Computed values

wurtzite aluminium nitride (space group P63mc, No. 186), P atom occupying an Al lattice site (P_Al), charge -3, spin 1/2, about C1 symmetry, nucleus: Al with 4 N at 1.86 to 1.92 Å and 1 P at 2.55 Å, 2.55 Å from the atom with the most spin
functional: PBEsol on HSE06 geometries
remark: this charge is never the stable one; rough, as it's sensitive to the k-mesh; the isotropic part lacks core polarization
²⁷Al isotropic hyperfine coupling constant: -1.47 MHz
axial hyperfine coupling constant b of ²⁷Al with A∥ = a + 2b: 1.11 MHz